Computed values

Q: What does r²SCAN + Landauer transport give for carbon at the Σ3 (111) coherent twin boundary with a [1-10] tilt axis in fcc copper (interstitial, 1.51 solute atoms per nm²) (remark: this method missed its lab check on pure metals' clean boundaries; the solute hardly binds there; the solute's site lies off the boundary plane; may not be converged)?
A: The additional specific resistance due to the solute is 0.196 fΩ m², the areal resistance is 0.222 fΩ m², the mean electron reflectance is 19.9 % and the areal Landauer conductance is 0.8939 ×10¹⁵ S/m².

Task: estimate the LAK + Landauer transport result for H at the (10-11)[1-210] symmetric tilt boundary in hexagonal close-packed Ru (interstitial, 7.6 solute atoms per nm²) (remark: the same calculation in r2SCAN missed its lab check on pure metals' clean boundaries).
Answer: additional specific resistance due to the solute 0.078 fΩ m², areal resistance 0.365 fΩ m², mean electron reflectance 37.3 % and areal Landauer conductance 1.021 ×10¹⁵ S/m²

Q: What does LAK + Landauer transport give for N segregants at the asymmetric 52.2° Σ75 (3 -4 0)/(2 -11 10) grain boundary in fcc Ir (lowest arrangement found, 3.61 solute atoms per nm²) (remark: the same calculation in r2SCAN missed its lab check on pure metals' clean boundaries; the solute changed the boundary's structure)?
A: The additional specific resistance due to the solute is 0.139 fΩ m², the areal resistance is 0.754 fΩ m², the mean electron reflectivity seen from the (3 -4 0) grain is 60.3 %, the mean electron reflectivity seen from the (2 -11 10) grain is 59.7 % and the areal Landauer conductance is 0.7955 ×10¹⁵ S/m².

Task: estimate the r²SCAN + Landauer transport result for interstitial O at the asymmetric 33.6° grain boundary (-2 -13 5)/(-3 -3 2) (Σ33) in bcc Mo (site ranked 8 of 90 from the most stable by a learned potential, 0.72 solute atoms per nm²) (remark: this method missed its lab check on pure metals' clean boundaries).
Answer: additional specific resistance due to the solute 0.049 fΩ m², areal resistance 0.887 fΩ m², mean electron reflectivity seen from the (-2 -13 5) grain 52.2 %, mean electron reflectivity seen from the (-3 -3 2) grain 51.5 % and areal Landauer conductance 0.5846 ×10¹⁵ S/m²

Task: estimate the PBEsol + Landauer transport result for C_i at the Σ5 (310)[001] STGB in NiAl (CsCl type) (1.29 solute atoms per nm²) (remark: the same calculation in r2SCAN missed its lab check on pure metals' clean boundaries).
Answer: additional specific resistance due to the solute 0.142 fΩ m², areal resistance 0.698 fΩ m², mean electron reflectance 41.3 % and areal Landauer conductance 0.5911 ×10¹⁵ S/m²

Task: estimate the PBEsol + Landauer transport result for Ta on the Ru site at the Σ3 (112)[1-10] symmetric tilt grain boundary of CsCl-type RuAl (1.15 solute atoms per nm²) (remark: the same calculation in r2SCAN missed its lab check on pure metals' clean boundaries; may not be converged).
Answer: additional specific resistance due to the solute 0.221 fΩ m², areal resistance 0.843 fΩ m², mean electron reflectance 53.5 % and areal Landauer conductance 0.6347 ×10¹⁵ S/m²

Task: estimate the r²SCAN + Landauer transport result for fcc-Rh bicrystal with interstitial O at the asymmetric Σ27 (1 -4 1)/(-11 -4 5) interface, 35.4° misorientation (site ranked 18 of 146 from the most stable by a learned potential, 1.09 solute atoms per nm²) (remark: this method missed its lab check on pure metals' clean boundaries).
Answer: additional specific resistance due to the solute 0.016 fΩ m², areal resistance 0.461 fΩ m², mean electron reflectivity seen from the (1 -4 1) grain 52.2 %, mean electron reflectivity seen from the (-11 -4 5) grain 51.8 % and areal Landauer conductance 1.129 ×10¹⁵ S/m²

Q: What does r²SCAN + Landauer transport give for interstitial O at the Σ11 (113)[1-10] symmetric tilt grain boundary in fluorite CoSi2 (2.13 solute atoms per nm²) (remark: this method missed its lab check on pure metals' clean boundaries; may not be converged)?
A: The additional specific resistance due to the solute is 0.42 fΩ m², the areal resistance is 2.40 fΩ m², the mean electron reflectance is 65.8 % and the areal Landauer conductance is 0.2741 ×10¹⁵ S/m².

Q: What does r²SCAN + Landauer transport give for W on the Ti sublattice at the (113) twin in C54 TiSi2 (1.4 solute atoms per nm², with a the shortest axis and c the longest) (remark: this method missed its lab check on pure metals' clean boundaries; the solute hardly binds there; the solute's site lies off the boundary plane; may not be converged)?
A: The additional specific resistance due to the solute is 0.25 fΩ m², the areal resistance is 1.92 fΩ m², the mean electron reflectance is 53.5 % and the areal Landauer conductance is 0.2792 ×10¹⁵ S/m².

Task: estimate the LAK + Landauer transport result for Ti substituting for Mo at the (112)[1-10] symmetric tilt grain boundary in C11b MoSi2 (2.44 solute atoms per nm²) (remark: the same calculation in r2SCAN missed its lab check on pure metals' clean boundaries; may not be converged; sensitive to the cell, as the crystal has few channels).
Answer: additional specific resistance due to the solute 13.5 fΩ m², areal resistance 29.9 fΩ m², mean electron reflectance 77.7 % and areal Landauer conductance 0.02598 ×10¹⁵ S/m²